Computed values

HSE predicts that Si dangling-bond defect of the Si_2O≡Si type near the interface of HfSiO4 on Si(001) (0.7 Å into the Si from interface 1, the upper (001) face of Si against HfSiO4, total charge 0, reaction: Si-H → H in one of that atom's back bonds) (remark: one path at one site in one model; the end is hardly a minimum; this method missed its lab check) has a reverse barrier of 0.02 eV and a reaction energy ΔE_r (E_FS − E_IS) of 2.02 eV. HSE06-D3(BJ)//r2SCAN+rVV10 predicts that the reaction NH3(g) → NH2* + H* (dissociative adsorption; NH2 goes to the Ga atom and H to the N atom) at two bonded surface atoms (bare Ga and bare N) on GaN (10-10) (clean surface, in-plane strain −1.5%) (periodic surface cell, 1.28 nm²) (remark: r2SCAN+rVV10 missed its lab check on barriers; a state may be no true minimum) has a reverse barrier of 1.22 eV. HSE06-D3(BJ)//r2SCAN+rVV10 with a ωB97M-V cluster correction gives the etch step (*Si)2SiBr2 + Br2(g) → (*Si)SiBr3 + *SiBr (Br2 breaking the Si-Si back bond; once the site has reacted with 1 Br2) on Br-terminated Si(100)-(2×1), one Br per dimer atom (1.18 nm^2 surface supercell) (remark: r2SCAN+rVV10 missed its lab check on barriers; a higher saddle may lie on the way; a ligand bridges two atoms, which the equation doesn't show; a lower path may exist; includes the strain of a crowded layer; one ligand starts as a bridge to another atom; other bonds change too; the saddle covers only a later part of the step; the saddle covers only part of the step) a reverse barrier of 2.59 eV. rev-vdW-DF2//r2SCAN+rVV10 gives the reaction AsH2C(CH3)3(g) → AsHC(CH3)3* + H* (dissociative adsorption) at the two atoms of one dimer (bare As and bare As) on pristine GaAs(001) c(4×4)β (for the centre dimer of a block in a cell of 1.28 nm²) (remark: r2SCAN+rVV10 missed its lab check on barriers; other bonds change too) a reverse barrier of 0.66 eV. RPBE//r2SCAN+rVV10 predicts that the etch step (*O)2Si(OH)2 + H2O(g) → (*O)Si(OH)3 + *OH (H2O breaking the Si-O back bond, with a neighbouring group of the surface as the proton's relay; once the site has reacted with 1 H2O) on non-crystalline SiO2 with free OH at an areal density of 1.4 nm⁻² (initial d(Si-O) = 1.61, 1.63, 1.63, 1.64 Å at the reacting Si, 1.63 Å bond broken, cell area 1.45 nm²) (remark: r2SCAN+rVV10 missed its lab check on barriers; a higher saddle may lie on the way; one patch of a glass that a learned potential made; one site of one small amorphous model; other bonds change too; the saddle covers only a later part of the step; the saddle covers only part of the step; the surface is metastable, as it has a lower form) has a reverse barrier of 1.09 eV. RPBE//r2SCAN+rVV10 predicts that the reaction OH* + CF3COOH → O2CCF3* + H2O (surface group's replacement) on hydroxylated monoclinic ZrO2(-111), with 4.5 bridging OH per nm² (1.33 nm² cell) (remark: not checked against measurements; a barrierless path may exist; a higher saddle may lie on the way; a lower path may exist; the product isn't quite the equation's; the saddle covers only a later part of the step; the saddle covers only part of the step) has a ΔE‡_rev (adsorbed products) of 0.33 eV. HSE predicts that an In dangling bond on an In atom backed by two As and two O, near the interface of Al2O3 with In-terminated InAs(001) (1.0 Å into the InAs from interface 1, the upper cation-terminated (001) face of InAs against Al2O3, total charge 0, reaction: In-H → bare In + H in a nearby bond) (remark: one path at one site in one model; the atom ends bonded to another, not bare; the bonds that change differ from those named; an end point may not be fully relaxed; more than one step, with one saddle converged; HSE06 and r2SCAN have different tops; not checked against measurements) has a reverse barrier of 0.89 eV. r²SCAN predicts that a Si dangling bond (backed by three O) near the interface of SiO2 on Si0.5Ge0.5(001) strained to Si (3.6 Å into the amorphous SiO2 from interface 2, total charge 0, reaction: Si-H + H′2 → Si-H′ + HH′) (remark: one path at one site in one model; an end point may not be fully relaxed; the path dips below its end; the same calculation in HSE06 missed its lab check) has a reverse barrier of 2.56 eV and a reaction energy ΔE_r (E_FS − E_IS) of -0.22 eV. HSE gives near-interface O vacancy in Al2O3/Al0.25Ga0.75N(0001) (2.7 Å into the amorphous Al2O3 from interface 1, the Ga face, (0001), of Al0.25Ga0.75N against Al2O3, total charge +2, reaction: H in the O vacancy + H on a nearby anion → the vacancy + H2) (remark: one path at one site in one model; the products have a lower arrangement; not checked against measurements) a reverse barrier of 0.60 eV and a reaction energy ΔE_r (E_FS − E_IS) of 0.57 eV. r2SCAN+rVV10 predicts that the reaction HCl(g) → Cl* + H* (dissociative adsorption; Cl goes to the In adatom and H to the In rest atom) at an adatom and the nearest rest atom (bare In and bare In) on clean InN(0001) 2x2, In adatom model (periodic surface cell, 1.30 nm²) (remark: this method missed its lab check on barriers; a barrierless path may exist; its electronic state is in doubt; the path was followed in a higher electronic state) has a reverse barrier of 1.70 eV. r2SCAN+rVV10 gives the etch step (*Ge)GeCl3 + H(g) → *Ge• + GeHCl3(g) (H• breaking the last Ge-Ge back bond; once the site has reacted with 2 Cl2) on Si0.5Ge0.5(100)-(2×1):Cl (one Cl per dimer atom) (at a site with one Ge that starts bonded to Cl at 2.17, Cl at 2.17, Cl at 2.19 and Ge at 2.57 Å, whose 2.57 Å bond breaks, 1.22 nm² cell) (remark: this method missed its lab check on barriers; a lower path may exist; includes the strain of a crowded layer; may include the relief of strain in an etched pit; one random arrangement of the alloy; semilocal DFT tends to lower or remove radicals' barriers) a ΔE‡_rev (adsorbed products → TS) of 3.42 eV. r²SCAN predicts that a Si dangling bond back-bonded to two O and one Ge near the SiO2/Ge(001) interface (1.1 Å into the amorphous SiO2 from interface 2, total charge 0, reaction: Si• + HCl → Si-Cl + H) (remark: one path at one site in one model; the products have a lower arrangement; not checked against measurements) has a reverse barrier of 0.20 eV and a reaction energy ΔE_r (E_FS − E_IS) of 0.07 eV. r²SCAN gives a Si dangling bond (backed by three Si, a centre of the Pb family) near the interface of structural model 2 of the Si(001)/SiO2 interface (1.2 Å into the Si from interface 2, total charge 0, reaction: Si-H + NH3 → Si-NH2 + H2) (remark: one path at one site in one model; the bonds that change differ from those named; the products have a lower arrangement; not checked against measurements) a reverse barrier of 0.59 eV and a reaction energy ΔE_r (E_FS − E_IS) of 1.40 eV. HSE predicts that a Ga dangling bond (backed by three N) near the interface of Si3N4 on the polar faces of Al0.25Ga0.75N (0.6 Å into the Al0.25Ga0.75N from interface 1, the metal face, (0001), of Al0.25Ga0.75N against Si3N4, total charge 0, reaction: Ga-H → bare Ga + H on a nearby anion) (remark: one path at one site in one model; a route with other bond changes is lower; the products have a lower arrangement; not checked against measurements) has a reverse barrier of 0.94 eV. RPBE//r2SCAN+rVV10 gives the reaction AsH3(g) → AsH2* + H* (dissociative adsorption) at two atoms of one trimer (bare As and bare As) on clean InAs(111)B-2×2 (1.92 nm² cell) (remark: r2SCAN+rVV10 missed its lab check on barriers; other bonds change too) a reverse barrier of 0.43 eV. rev-vdW-DF2//r2SCAN+rVV10 gives the reaction SiH2Cl2(g) → SiHCl2* + H* (dissociative adsorption; SiHCl2 goes to the B atom and H to the Ge atom) at the two atoms of one dimer (bare Ge and bare B) on clean Ge(001)-(2×1) surface (periodic surface cell, 2.56 nm²) (remark: r2SCAN+rVV10 missed its lab check on barriers; a higher saddle may lie on the way; one fragment hasn't reached its own site; other bonds change too; the saddle covers only a later part of the step; the saddle covers only part of the step) a reverse barrier of 1.08 eV.